[PBEsol + dilute-defect thermodynamics] RhSi (Pnma), 0.2 at.% excess Si (remark: the same calculation in r2SCAN missed its lab check on diffusion in compounds): Q_eff (E_f + E_m) for diffusion via Si vacancies, ∥ a, 300 °C = 5.47 eV
[r2SCAN + dilute-defect thermodynamics] titanium monosilicide (TiSi) (Pnma), 0.2 at.% Si-rich (remark: this method missed its lab check on diffusion in compounds): E_a,eff(V_Si, ∥b, 300 °C), formation + migration = 4.95 eV, E_a,eff(V_Ti, ∥b, 300 °C), formation + migration = 3.52 eV, effective diffusion activation energy parallel to b at 300 °C, divacancy mechanism, including formation and migration terms = 5.15 eV, effective Arrhenius activation energy at 300 °C for interstitial diffusion of Si along [010], defect formation included = 4.09 eV
[PBEsol + dilute-defect thermodynamics] dizirconium silicide (Zr₂Si) (I4/mcm), 0.2 at.% Zr-rich (remark: the same calculation in r2SCAN missed its lab check on diffusion in compounds; a lower path may exist): effective activation energy for Si-vacancy-mediated diffusion in the basal plane at 300 °C (formation + migration) = 6.12 eV, E_a = E_f + E_m for diffusion in the ab plane mediated by Si antisite-vacancy pairs at 300 °C, effective value = 11.84 eV, E_a = E_f + E_m for diffusion in the ab plane mediated by Zr antisite-vacancy pairs at 300 °C, effective value = 5.08 eV, Q_eff for basal-plane diffusion via divacancies at 300 °C, E_f + E_m = 6.13 eV, Q_eff (E_f + E_m) for diffusion via Si interstitials, ⊥ c, 300 °C = 7.31 eV, Q_eff (E_f + E_m) for diffusion via Zr interstitials, ⊥ c, 300 °C = 5.15 eV
[r2SCAN + dilute-defect thermodynamics] titanium disilicide (TiSi₂) (Fddd), 0.2 at.% Ti-rich, lattice parameters ordered a < b < c (remark: this method missed its lab check on diffusion in compounds): Q_eff (E_f + E_m) for diffusion via Si vacancies, ∥ a, 300 °C = 2.09 eV, Q_eff (E_f + E_m) for diffusion via Ti vacancies, ∥ a, 300 °C = 8.00 eV, total effective diffusion barrier (formation + migration) for Si_i along [100] at 300 °C = 3.16 eV, total effective diffusion barrier (formation + migration) for Ti_i along [100] at 300 °C = 3.23 eV
[RPBE + dilute-defect thermodynamics] yttrium monosilicide (YSi) (Cmcm), 0.2 at.% Si-rich (remark: the same calculation in r2SCAN missed its lab check on diffusion in compounds; a lower path may exist): E_a,eff(V_Si, ∥b, 300 °C), formation + migration = 7.17 eV, E_a,eff(V_Y, ∥b, 300 °C), formation + migration = 3.14 eV, Q_eff ∥ b (300 °C, Si antisite-vacancy pair, formation + migration) = 1.99 eV, Q_eff ∥ b (300 °C, Y antisite-vacancy pair, formation + migration) = 12.50 eV, effective diffusion activation energy parallel to b at 300 °C, divacancy mechanism, including formation and migration terms = 4.99 eV, effective Arrhenius activation energy at 300 °C for interstitial diffusion of Si along [010], defect formation included = 2.90 eV
[r2SCAN + dilute-defect thermodynamics] hafnium disilicide (HfSi₂) (Cmcm), 0.2 at.% Hf-rich (remark: this method missed its lab check on diffusion in compounds): Q_eff (E_f + E_m) for diffusion via Si vacancies, ∥ a, 300 °C = 1.55 eV, effective activation energy for diffusion along a via the Hf antisite-vacancy pair at 300 °C (formation + migration) = 2.89 eV, total effective diffusion barrier (formation + migration) for Si_i along [100] at 300 °C = 4.97 eV
[RPBE + dilute-defect thermodynamics] niobium disilicide (NbSi₂) (P6₂22), 0.2 at.% Nb-rich (remark: the same calculation in r2SCAN missed its lab check on diffusion in compounds): effective activation energy for Si-vacancy-mediated diffusion in the basal plane at 300 °C (formation + migration) = 1.66 eV, Q_eff (E_f + E_m) for diffusion via Si interstitials, ⊥ c, 300 °C = 4.70 eV
[r2SCAN + dilute-defect thermodynamics] zirconium disilicide (ZrSi₂) (Cmcm), 0.2 at.% Si-rich (remark: this method missed its lab check on diffusion in compounds): Q_eff (E_f + E_m) for diffusion via Si vacancies, ∥ a, 300 °C = 3.02 eV, total effective diffusion barrier (formation + migration) for Si_i along [100] at 300 °C = 3.19 eV
[r2SCAN + dilute-defect thermodynamics] vanadium disilicide (VSi₂) (P6₂22), 0.2 at.% V-rich (remark: this method missed its lab check on diffusion in compounds): E_a,eff for V_Si-mediated diffusion along [001] at 300 °C (formation + migration) = 2.28 eV, effective diffusion activation energy, interstitial Si, c direction, 300 °C, including formation and migration contributions = 6.10 eV, effective diffusion activation energy, interstitial V, c direction, 300 °C, including formation and migration contributions = 5.55 eV
[PBEsol + dilute-defect thermodynamics] dihafnium silicide (Hf₂Si) (I4/mcm), 0.2 at.% Hf-rich (remark: the same calculation in r2SCAN missed its lab check on diffusion in compounds; a lower path may exist): effective activation energy for Si-vacancy-mediated diffusion in the basal plane at 300 °C (formation + migration) = 6.85 eV, E_a = E_f + E_m for diffusion in the ab plane mediated by Hf antisite-vacancy pairs at 300 °C, effective value = 5.71 eV, E_a = E_f + E_m for diffusion in the ab plane mediated by Si antisite-vacancy pairs at 300 °C, effective value = 12.65 eV, Q_eff for basal-plane diffusion via divacancies at 300 °C, E_f + E_m = 6.48 eV, Q_eff (E_f + E_m) for diffusion via Hf interstitials, ⊥ c, 300 °C = 6.12 eV, Q_eff (E_f + E_m) for diffusion via Si interstitials, ⊥ c, 300 °C = 8.24 eV
[PBEsol + dilute-defect thermodynamics] calcium monosilicide (CaSi) (Cmcm), 0.2 at.% Ca-rich (remark: the same calculation in r2SCAN missed its lab check on diffusion in compounds; a lower path may exist): Q_eff (E_f + E_m) for diffusion via Si vacancies, ∥ a, 300 °C = 3.78 eV, effective activation energy for diffusion along a via the Ca antisite-vacancy pair at 300 °C (formation + migration) = 2.85 eV, effective activation energy for diffusion along a via the Si antisite-vacancy pair at 300 °C (formation + migration) = 8.15 eV, Q_2V,eff (∥ a, 300 °C), E_f,2V + E_m,2V = 4.51 eV, total effective diffusion barrier (formation + migration) for Si_i along [100] at 300 °C = 4.07 eV
[PBEsol + dilute-defect thermodynamics] ScSi (Cmcm), 0.2 at.% excess Sc (remark: the same calculation in r2SCAN missed its lab check on diffusion in compounds; a lower path may exist): Q_eff (E_f + E_m) for diffusion via Si vacancies, ∥ a, 300 °C = 4.52 eV, effective activation energy for diffusion along a via the Si antisite-vacancy pair at 300 °C (formation + migration) = 11.62 eV, Q_2V,eff (∥ a, 300 °C), E_f,2V + E_m,2V = 5.51 eV